Computed values

HSE06 run on GaN, F_N-Ge_Ga, ground-state configuration in each charge state (remark: not checked against measurements) finished: minimum eigenvalue of the elastic dipole tensor P(q = +1), electron chemical potential at the VBM (positive for a defect that expands the host) = 3.2 eV, elastic dipole P_mid (intermediate eigenvalue, positive for outward expansion of the crystal), charge +1, E_F = VBM = 5.8 eV, P_1 in the +1 charge state for E_F = E_v (elastic dipole principal values ordered P_1 ≥ P_2 ≥ P_3, positive for dilatation of the crystal) = 12.7 eV
r2SCAN+rVV10 run on amorphous HfO2 bearing 6.7 fluorine atoms per square nanometer, C atom (bonded to 3 H and Si; one of 6 alike) of intact adsorbed SiMe3(NHSiMe3), areal coverage of 0.84 per square nanometer (remark: one small patch, and a learned potential made the glass; the surface is metastable, as it has a lower form) finished: C-H bond distance = 1.09 Å, C-Si bond distance = 1.88 Å, z − z(top heavy atom of the adsorbate-free surface) = 2.6 Å
r2SCAN+rVV10 on rev-vdW-DF2 geometries run on pristine m-ZrO2(-111), ordered monolayer of the alcohol C4H10O (R-OH → RO* + H*, R = butyl, H* on a surface anion), 4.51 molecules/nm², 2 per cell (remark: not checked against measurements; protons moved, so the layer isn't quite the equation's product) finished: SAM formation energy per molecule vs the unfunctionalized surface and gas-phase precursor (negative if exothermic) = -1.67 eV
ωB97X-D3(BJ) run on the reactant complex of the gas-phase protolysis Hf(CH3O)2(NH2)2 + NH3 → Hf(CH3O)(NH2)3 + CH3OH, singlet finished: hydrogen–oxygen distance for the bond that the reaction forms = 2.79 Å, Mayer bond index of the H-O bond that the reaction creates = 0.00
HSE06 run on bixbyite Y2O3, Hf_Y-V_O, charge 0, spin 1/2, on the Y site with 6 O at a mean 2.28 Å, about C1 symmetry, nucleus: O with 4 Y at 2.23 to 2.29 Å, 4.51 Å from the atom with the most spin finished: net p-electron spin within the atom's projector augmented-wave sphere = 0.006 electrons
r2SCAN + one-dimensional multiphonon theory with HSE06 coupling run on alpha-Al2O3 (R-3c, No. 167), Pt_Al, overall spin moment 1 μB when the defect charge is +2, 0 μB when it is +1 (remark: one charge would lose its carrier to a band; from an extrapolated curve; such values missed their lab check badly, and real capture can be far faster) finished: hole capture cross section by direct multiphonon emission at 300 K for the defect in charge state +1 = 7.5e-24 cm²
PBE0-D3(BJ)//ωB97X-D3(BJ) run on the gas-phase protolysis BCl3 + HBr → BBrCl2 + HCl (remark: the same calculation in ωB97M-V missed its lab check on activation energies) finished: singlet TS enthalpy relative to isolated reactants (T = 298 K) = 76.2 kJ/mol
ωB97X-D3(BJ) run on the transition state of the gas-phase protolysis BCl2OCH3 + CH3OH → BCl(OCH3)2 + HCl, singlet path finished: interatomic distance R(B-Cl) of the cleaving bond = 2.40 Å, Mayer bond order of the breaking B–Cl bond = 0.49, interatomic distance R(H-O) of the cleaving bond = 1.11 Å, Mayer bond order of the breaking H–O bond = 0.56, incipient B–O bond distance = 1.49 Å, Mayer bond order of the developing boron–oxygen bond = 0.91
harmonic transition-state theory on rev-vdW-DF2 run on the reaction Ru(acac)3* → Ru(CH3C(O)CHC(CH2)O)(acac)2* + H* on Ru(0001) precovered with 5.7 CO per nm², 1.59 nm² cell, acac: acetylacetonate (remark: this method missed its lab check on clean surfaces' barriers; any barrier to entering the layer is left out; may be too fast, as any rise to the separated fragments isn't counted) finished: base-10 logarithm of the reaction probability per incident gas molecule at 300 °C, if not blocked by the layer = 0.0
r2SCAN+rVV10 run on α-cristobalite SiO2(101) slab bearing 4.9 single silanols (≡Si-OH) per square nanometer of surface, band of the O-H stretch of weakly hydrogen-bonded OH bonded to Si (2 modes per cell) at the reacting site after the step O-SiMe3* + HfCl4 → O-HfCl3* + SiMe3Cl (earlier: SiMe3(NMe2) binds at O-H and loses NMe2 as HNMe2), 1.6 nm² per periodic cell (remark: not checked against measurements; the product may have lower forms) finished: infrared intensity per cell for polarization perpendicular to the surface = 83 km/mol
r2SCAN run on BAs (F-43m, No. 216), P substituting for B at the As core of a 30° Shockley partial, Burgers vector 1/6⟨112⟩, line along ⟨110⟩, glide plane (111), core structure: glide set, with its core atoms paired along the line, one defect per 13.5 Å of line (remark: this method missed its lab check in Si) finished: E_b to the dislocation (E_b > 0 attractive), E_F − E_VBM = 0.11 eV = 0.50 eV, E_b to the dislocation (E_b > 0 attractive), E_F − E_VBM = 0.7 eV = 1.49 eV
HSE06 run on polar orthorhombic (Pca21) HfO2 with Na on 6.25% of the cation sites and compensating vacancies on 4.69% of the O sites, stress-free, one quasi-random Hf30Na2O61 cell (remark: the polar phase is strongly distorted) finished: average low-frequency dielectric constant at constant strain = 23.6, ε_aa(0) at fixed strain, a being the long axis = 19.5, static dielectric constant along b at fixed strain = 22.6, ε_cc(0) at fixed strain, c being the polar axis = 28.7
HSE06 run on GaAl3P4 (P-43m, No. 215), Be_Al, ordered alloy, chemical potentials referenced to the elemental phases (remark: not checked against measurements) finished: midgap formation energy = 1.07 eV, favored charge state for the Fermi level at the gap center = -1 e, formation energy at the VBM for charge state -1 = 2.22 eV
HSE06 run on O_i near the HfO2/GaN(0001) interface, depth 3.5 Å in a-HfO2 from interface 1 (Ga-face GaN (0001) against HfO2), coordinated by 3 Hf and 1 O at q = 0, by 4 Hf at q = -2 (remark: one site in one model; this method missed its lab check) finished: isotropic hyperfine coupling constant A_iso of the 17O nucleus with the most spin density, charge state -1 = -95.9 MHz
G0W0@ωB97X-D3(BJ)//ωB97X-D3(BJ) run on gaseous Ru(C6H6)2, name: bis(benzene)ruthenium (remark: not checked against measurements) finished: binding energy of occupied level 7 counted down from the HOMO, degenerate levels counted once = 11.6 eV, binding energy of occupied level 8 counted down from the HOMO, degenerate levels counted once = 12.2 eV, binding energy of occupied level 9 counted down from the HOMO, degenerate levels counted once = 12.7 eV, binding energy of occupied level 10 counted down from the HOMO, degenerate levels counted once = 13.2 eV, binding energy of occupied level 11 counted down from the HOMO, degenerate levels counted once = 13.4 eV, binding energy of occupied level 12 counted down from the HOMO, degenerate levels counted once = 13.5 eV
r2SCAN+rVV10//rev-vdW-DF2 run on the reaction NH* → H* + N* on Ir(211) precovered with 9.1 NH per nm², 1.09 nm² cell (remark: not checked against measurements; the layer rearranges into a higher form than its reference, and a lower one may exist) finished: Δ_rE for separately adsorbed species = 0.31 eV
rev-vdW-DF2//r2SCAN+rVV10 run on H-covered Au(100) at a coverage of 17.8 H atoms/nm², starting from the clean surface, 1.34 nm² slab cell (remark: a rebuilt layer, which a real surface needn't reach; r2SCAN+rVV10 missed its lab check on level shifts) finished: work function (WF) = 5.03 eV, shift in work function (ΔΦ) caused by the surface modification = -0.27 eV
LAK on r2SCAN geometries run on am-In2O3, O atom (bonded to 3 In at 2.04 to 2.20 Å), undefected host, quenched structure no. 6 (remark: such values missed their lab check; a learned potential made the glass) finished: ¹⁷O quadrupole coupling C_Q (eQV_zz/h) = 4.21 MHz
rev-vdW-DF2 run on reaction Ni(tmeda)Cl2* → Ni(CH3N(CH2)CH2CH2N(CH3)CH3)Cl2* + H* on Ni/Si-terminated NiSi(111) precovered with 7.8 Ni per nm², 1.54 nm² cell, tmeda: tetramethylethylenediamine (remark: this method missed its lab check on clean surfaces' barriers) finished: transition-state energy referenced to the vapour-phase reactant = -1.70 eV
r2SCAN run on HfO2 in the tetragonal P42/nmc phase with 6.25% magnesium and 12.5% niobium substitution on the cation sublattice, no applied stress, one SQS realization with cell contents Hf26Nb4Mg2O64 (remark: not checked against measurements; the tetragonal cell is distorted, and is tetragonal only on average; the cell is held, and may deform if free) finished: tr(ε_∞)/3 = 4.84
LDA run on bilayer of GaSe-type Ga2SSe (Se-Ga-Ga-S from the bottom) on HfS2 sliding from AbC AccA to AbC BaaB stacking, stacking listed bottom to top, anions in uppercase, layers strained to a common in-plane lattice constant (remark: not checked against measurements; the LDA lacks long-range dispersion) finished: interlayer binding energy (in AbC AccA stacking) = 10.89 meV/Å²
r2SCAN run on amorphous phase of In-Ga-Zn-O with 1:3:6 cation stoichiometry, O atom (bonded to 1 Ga and 2 Zn; 2.63 Å from the defect) at interstitial H (charge +1; as a hydroxyl; nearest metals Ga at 2.2 Å, Zn at 2.3 Å, Zn at 2.3 Å, Zn at 2.7 Å and Zn at 2.8 Å) (remark: such values missed their lab check; a learned potential made the glass; includes a lasting rearrangement of the glass) finished: ¹⁷O quadrupole coupling C_Q (eQV_zz/h) = 3.56 MHz, quadrupole asymmetry parameter η = 0.38
r2SCAN+rVV10//rev-vdW-DF2 run on Al(C2H5)3Cl* → Al(C2H5)3* + Cl* on Al/Cu-terminated θ-CuAl2(101) (remark: this method puts whole depositions too far uphill) finished: Δ_rE for separately adsorbed species = -0.55 eV
PBEsol run on GaAs, interstitial N (N_i) diffusion, path: the lowest for long-range travel, charge -1 finished: activation barrier for hopping = 1.42 eV